{"formula": "gallium nitride (GaN)", "case": "Ta_Ga defect", "xc": "r2SCAN with HSE06 band edges", "remark": "further charges may be stable", "emission width at 300 K (hole capture at charge +1) [eV]": 0.52}
{"formula": "BaGeTeO6", "sg": "P312", "case": "Sb_Te defect", "xc": "r2SCAN with HSE06 band edges", "remark": "further charges may be stable", "emission width at 300 K (electron capture at charge 0) [eV]": 0.82}
{"formula": "alpha-beryllium chloride", "case": "S_Cl defect", "xc": "r2SCAN+rVV10 with HSE06 band edges", "emission width at 300 K (electron capture at charge 0) [eV]": 0.54}
{"formula": "Rb2CuTaSe4 (rubidium copper tantalum selenide)", "sg": "Fddd", "case": "Co_Ta defect", "xc": "r2SCAN+rVV10 with HSE06 band edges", "remark": "further charges may be stable", "emission width at 300 K (hole capture at charge -2) [eV]": 0.26}
{"formula": "bridgmanite (magnesium metasilicate)", "sg": "Pnma", "case": "V_Si defect", "xc": "r2SCAN with HSE06 band edges", "emission width at 300 K (electron capture at charge -3) [eV]": 0.92}
{"formula": "RhSF", "sg": "P3m1", "case": "N on S's site", "xc": "r2SCAN+rVV10 with HSE06 band edges", "emission width at 300 K (hole capture at charge -1) [eV]": 0.42}
{"formula": "o-silicon phosphide", "case": "Ge_P defect, Wyckoff site 4a, x = 0, y = 0.0, z = 0.64", "xc": "r2SCAN+rVV10 with HSE06 band edges", "emission width at 300 K (electron capture at charge 0) [eV]": 0.30}
{"formula": "3R-AgScO2", "case": "V_Sc defect", "xc": "r2SCAN with HSE06 band edges", "remark": "further charges may be stable", "emission width at 300 K (electron capture at charge -2) [eV]": 0.45}